orthorhombic AgGaS₂, S self-interstitial by r²SCAN with HSE06 band edges => N_unpaired (q = +2) 0.00, N_unpaired (q = +1) 1, N_unpaired (q = 0) 0.00, N_unpaired (q = -2) 0.00
magnesite (MgCO₃), S-on-O substitution by r²SCAN with HSE06 band edges (remark: further charges may be stable) => N_unpaired (q = +2) 0.00, N_unpaired (q = +1) 1, N_unpaired (q = 0) 0.00
Ge₃O₄ [P4₂/mbc], S-on-O substitution, 8g site at (0.33, 0.83, 0.25) by r²SCAN with HSE06 band edges (remark: further charges may be stable) => N_unpaired (q = +1) 1, N_unpaired (q = 0) 0.00, N_unpaired (q = -1) 1, N_unpaired (q = -2) 0.00
HfZrO₄ [P1̄], missing Zr atom by r²SCAN with HSE06 band edges => N_unpaired (q = -4) 0.00
Lu(SeO₃)F [P2₁/m], missing F atom by r²SCAN with HSE06 band edges (remark: further charges may be stable) => N_unpaired (q = +1) 0.00, N_unpaired (q = 0) 1
BaCa(CO3)2 [P21/m], O vacancy, site 4f at 0.35 0.54 0.11 by r²SCAN with HSE06 band edges => N_unpaired (q = +2) 0.00, N_unpaired (q = +1) 1, N_unpaired (q = 0) 0.00, N_unpaired (q = -1) 1, N_unpaired (q = -2) 0.00
La₃ONS₂ [C2/m], missing N atom by r²SCAN with HSE06 band edges (remark: further charges may be stable) => N_unpaired (q = +3) 0.00, N_unpaired (q = +2) 1, N_unpaired (q = +1) 0.00
ZrNBr [R-3m], N on Br's site by r²SCAN+rVV10 with HSE06 band edges => N_unpaired (q = +2) 0.00, N_unpaired (q = +1) 1, N_unpaired (q = 0) 0.00, N_unpaired (q = -2) 0.00